Simulation summary

gaseous Ga(OiPr)
functional: ωB97M-V//PBE0-D3(BJ)
ground-state spin multiplicity: 1

ferroelectric o-phase (Pca21) Hf0.5Zr0.5O2 (001) layer between two grounded W (110) contacts, 8 cation planes thick, ordered alloy, bcc W strained to fit the film, abrupt single-domain model, polarization counted from cubic fluorite, with 1/6 O added for each outermost cation at its top interface, polarized away from the top interface
functional: RPBE on r²SCAN+rVV10 geometries
remark: not checked against measurements
out-of-plane electric field in the film (negative if it opposes the polarization): 1.5 MV/cm

CuAu-I ordered In0.5Ga0.5As (P-4m2, #115), Sn_{In}, In and Ga in alternate (001) planes (the real alloy is mostly random), charge +1
functional: DFT (r2SCAN)
remark: such values missed their lab check, which had only other elements; one k-point can split like atoms by about 0.3 eV
initial-state In 3d binding-energy shift from the perfect crystal (mean over 4 atoms 4.2 Å from the defect's centre): 0.24 eV
initial-state Ga 2p binding-energy shift from the perfect crystal (mean over 7 atoms 4.2 Å from the defect's centre): 0.26 eV

the gas-phase dissociative electron attachment e⁻ + AlMe(NMe2) → AlMe + NMe2⁻
functional: r²SCAN-D4//ωB97X-D3(BJ)
remark: not checked against measurements
thermochemical threshold energy at 0 K: 2.10 eV

tantalum hemicarbide (Ta2C) (P-3m1, #164), vacancy-mediated migration of molybdenum, on Ta's site, paired with a vacancy of Ta
functional: DFT (r2SCAN)
remark: not checked against measurements; activation energies built on it missed their lab check
migration barrier (within the (001) plane): 3.21 eV
upper bound on the migration barrier (in all three dimensions): 6.01 eV
top of the highest hop in which the guest moves (above the lowest guest-vacancy pair): 3.21 eV

gas-phase reaction HCOOH → H2O + CO
functional: optB88-vdW//PBE0-D3(BJ)
remark: not checked against measurements
reaction enthalpy at 298 K: 58.0 kJ/mol

Ga-doped rocksalt Al0.75Sc0.25N with 33.3% of the cation sites substituted, stress-free, one quasi-random Al20Ga16Sc12N48 cell
functional: DFT (r2SCAN)
lattice constant a: 4.231 Å

polar orthorhombic (Pca21) HfO2 with Si on 6.25% of the cation sites and uncompensated vacancies on 1.56% of the O sites, stress-free, one quasi-random Hf30Si2O63 cell, uniform polarization reversal with the polar and spacer layers swapping roles
functional: DFT (PBEsol)
remark: not checked against measurements; another path to the same state is lower
switching barrier: 63.5 meV per formula unit